DFT results

Within r2SCAN, orthorhombic MnFeSb (space group Pnma, No. 62) is found to have a formation energy per atom of -0.04 eV atom⁻¹. CsEu(SeO4)2 (space group R-3) was studied in r2SCAN, where its formation energy per atom equals -1.54 eV atom⁻¹. SrGaF6 (space group R-3m) was studied in r2SCAN, where its formation energy per atom equals -2.97 eV atom⁻¹. orthorhombic YAuSe$_{2}$ (space group Ama2, No. 40) was studied in r2SCAN, where its formation energy per atom equals -1.32 eV atom⁻¹. Within r2SCAN, tetragonal Sr$_{2}$Zn$_{3}$GaSn$_{4}$ (space group P$\bar{4}$m2, No. 115) is found to have a formation energy per atom of -0.38 eV atom⁻¹. Within r2SCAN, tetragonal Ca$_{2}$PdF$_{6}$ (space group P4$_{2}$/mnm, No. 136) is found to have a formation energy per atom of -3.23 eV atom⁻¹. Within r2SCAN, trigonal Cs$_{2}$LiCuF$_{6}$ (space group P$\bar{3}$m1, No. 164) is found to have a formation energy per atom of -2.61 eV atom⁻¹. orthorhombic GdY$_{2}$PtAu$_{2}$In$_{3}$ (space group Amm2, No. 38) was studied in r2SCAN, where its formation energy per atom equals -0.95 eV atom⁻¹. Within r2SCAN, hexagonal Ta$_{4}$AlC$_{2}$P (space group P$\bar{6}$m2, No. 187) is found to have a formation energy per atom of -0.69 eV atom⁻¹. orthorhombic Sr$_{3}$GeSe$_{4}$ (space group Pmn2$_{1}$, No. 31) was studied in r2SCAN+rVV10, where its formation energy per atom equals -1.81 eV atom⁻¹. Within r2SCAN+rVV10, triclinic C$_{24}$H$_{42}$As$_{2}$Cl$_{2}$Pt (space group P$\bar{1}$, No. 2) is found to have a formation energy per atom of -0.11 eV atom⁻¹. monoclinic Pb$_{2}$CuO$_{2}$IBr (space group Cm, No. 8) was studied in r2SCAN+rVV10, where its formation energy per atom equals -0.97 eV atom⁻¹. In the lab, CaAl2Si2O8 (anorthite, P-1) shows a formation enthalpy of -4228.7 kJ/mol (298 K, from the elements, adjusted for consistency with phase equilibria). Within r2SCAN, trigonal CaAl$_{2}$Si$_{2}$O$_{8}$ (space group P$\bar{3}$c1, No. 165) is found to have a formation energy per atom of -3.25 eV atom⁻¹. tetragonal CsLi$_{2}$TeI (space group I4mm, No. 107) was studied in r2SCAN+rVV10, where its formation energy per atom equals -1.37 eV atom⁻¹. Within r2SCAN, tetragonal CaY$_{3}$Rh$_{4}$ (space group P4/mmm, No. 123) is found to have a formation energy per atom of -0.76 eV atom⁻¹. rhombohedral Y$_{3}$Fe$_{2}$Ni$_{7}$ (space group R$\bar{3}$m, No. 166) was studied in r2SCAN, where its formation energy per atom equals -0.30 eV atom⁻¹. Within r2SCAN+rVV10, tetragonal Tl$_{2}$SeF (space group P4/nmm, No. 129) is found to have a formation energy per atom of -1.07 eV atom⁻¹. orthorhombic Mg$_{5}$Ni$_{6}$In (space group Cmmm, No. 65) was studied in r2SCAN, where its formation energy per atom equals -0.12 eV atom⁻¹. Within r2SCAN+rVV10, orthorhombic CsAuSe$_{4}$ (space group Cmcm, No. 63) is found to have a formation energy per atom of -0.41 eV atom⁻¹. hexagonal SrY$_{2}$Ga$_{6}$ (space group P6/mmm, No. 191) was studied in r2SCAN, where its formation energy per atom equals -0.68 eV atom⁻¹. Within r2SCAN, monoclinic Li$_{3}$NdTm$_{2}$Se$_{6}$ (space group C2/m, No. 12) is found to have a formation energy per atom of -1.94 eV atom⁻¹. orthorhombic La$_{2}$CuInS$_{5}$ (space group Pnma, No. 62) was studied in r2SCAN, where its formation energy per atom equals -1.70 eV atom⁻¹. tetragonal YIn(AsO$_{4}$)$_{2}$ (space group I$\bar{4}$m2, No. 119) was studied in r2SCAN, where its formation energy per atom equals -2.08 eV atom⁻¹. Within r2SCAN, tetragonal Mg$_{2}$Ag$_{6}$Ga (space group P4$_{2}$/mnm, No. 136) is found to have a formation energy per atom of -0.11 eV atom⁻¹. RhAl8 (space group I4/mmm) was studied in r2SCAN, where its formation energy per atom equals -0.23 eV atom⁻¹. Within r2SCAN+rVV10, monoclinic K$_{3}$Cu$_{3}$Nb$_{2}$S$_{8}$ (space group C2/c, No. 15) is found to have a formation energy per atom of -1.10 eV atom⁻¹. Within r2SCAN+rVV10, monoclinic SbAtBr$_{2}$ (space group C2/m, No. 12) is found to have a formation energy per atom of -0.50 eV atom⁻¹. rhombohedral Rh$_{4}$Zn$_{3}$In (space group R$\bar{3}$m, No. 166) was studied in r2SCAN, where its formation energy per atom equals -0.47 eV atom⁻¹. Within r2SCAN, rhombohedral Ag$_{6}$Ga (space group R$\bar{3}$m, No. 166) is found to have a formation energy per atom of 0.03 eV atom⁻¹. monoclinic CaMgCl$_{4}$ (space group P2/m, No. 10) was studied in r2SCAN+rVV10, where its formation energy per atom equals -2.48 eV atom⁻¹. Within r2SCAN, orthorhombic Cr$_{3}$Rh$_{2}$Ir$_{3}$ (space group Immm, No. 71) is found to have a formation energy per atom of -0.20 eV atom⁻¹. monoclinic Li$_{2}$Ba$_{2}$CeO$_{5}$ (space group C2/m, No. 12) was studied in r2SCAN, where its formation energy per atom equals -2.87 eV atom⁻¹.